DFT results

| compound | space group | system | functional | remark | result |
|---|---|---|---|---|---|
| Pd2Cu7 | P-31m | (0001) surface, 12.5 Å film | DFT-HSE06 | - | calculated bandgap 0.0 eV |
| Ti2MoCo | P4/mmm | - | DFT-PBEsol | - | DOS near EF (about ±0.4 eV) 0.918 states/eV per atom; degree of spin polarisation around EF -1.65 %; maximum local spin moment 0.419 Bohr magnetons |
| Ge13C | I-4m2 | neutral vacant Ge site (site 2 of 7), 28-atom cell | DFT-r2SCAN | - | DOS near EF (about ±0.4 eV) 0.168 states/eV per atom |
| Mn2Ga2Ge(10-10) | P-3m1 | 3.5 Å film | DFT-PBEsol | - | DOS near EF (about ±0.2 eV) 0.867 states/eV per atom; degree of spin polarisation around EF -18.47 %; maximum local spin moment 3.085 Bohr magnetons |
| Sr2SbBr(11-20) | R-3m | 9.5 Å film | BEEF-vdW | - | calculated smallest valence-to-conduction band gap at the same k-point 0.755 eV |
| Ti2NbSb(110) | P4/mmm | 12.2 Å film | DFT (LDA) | - | DOS near EF (about ±0.2 eV) 0.927 states/eV per atom |
| TaWGe2Si2 | P4/mmm | neutral Si antisite on the Ge site, 24-atom cell, from the pure elements | DFT-HSE06 | doubtful: it includes the strain energy of another functional's geometry | formation energy -0.4 eV |
| MoRhPt | I4mm | neutral Rh antisite on the Pt site, 27-atom cell, from the pure elements | OFR2 | doubtful: it includes the strain energy of another functional's geometry | formation energy 0.3 eV |